1. tetragonal Ru3RhAl4 intermetallic [P4/mmm, #123], ordering with P4/mmm symmetry, 33% of pairs unlike: GGA-PBEsol ΔE vs. Im-3m order -3.707 meV/atom